First-principles data

Q: What does HSE06+D3(BJ) give for Hf2TaSe6 (space group R-3) (-0.8% biaxial strain in the (0001) plane)?
A: The computed electronic band gap is 0.00 eV.

Q: What does PBEsol give for monoclinic Sn$_4$Ge$_2$Se$_3$Te$_3$ (space group P2/m, monoclinic) (-0.5% biaxial strain parallel to (001))?
A: The computed electronic band gap is 0.00 eV.

Q: What does HSE06 give for orthorhombic K$_2$Cu$_2$TiSe$_4$ (space group C222, orthorhombic)?
A: The computed electronic band gap is 2.27 eV.

Task: estimate the HSE06@PBE result for a freestanding sheet of InGa$_2$TeSe$_2$.
Answer: computed electronic band gap 1.89 eV

Q: What does evGW0@PBEsol give for triclinic C$_6$H$_8$O$_4$ (space group P1, triclinic) (at 4 gigapascals)?
A: The computed electronic band gap is 6.33 eV.

Q: What does HSE06 give for tetragonal NbAg$_4$ (space group I4/m, tetragonal)?
A: The computed electronic band gap is 0.00 eV.

Task: estimate the PBEsol+U result for rhombohedral CuVF$_6$ (space group R$\bar{3}$, rhombohedral).
Answer: computed electronic band gap 0.72 eV

Q: What does BEEF-vdW give for rhombohedral CS$_{14}$ (space group R$\bar{3}$m, rhombohedral)?
A: The computed electronic band gap is 2.61 eV.

Q: What does HSE12s give for monoclinic C$_{15}$H$_7$Cl$_2$N$_4$O$_2$ (space group P2$_1$/c, monoclinic) (at 1 gigapascals)?
A: The computed electronic band gap is 0.48 eV.

Q: What does HSE06 give for Fe7InN2 (space group P4/mmm)?
A: The computed electronic band gap is 0.00 eV.

Q: What does r²SCAN give for rhombohedral MgPb$_3$SnTe$_5$ (space group R3m, rhombohedral) (R3m-type order, 21% pairs of dissimilar atoms)?
A: The computed electronic band gap is 0.67 eV.

Task: estimate the PBEsol result for hexagonal Sc$_3$O (space group P6$_3$22, hexagonal) (+0.5% biaxial strain parallel to (0001)).
Answer: computed electronic band gap 0.00 eV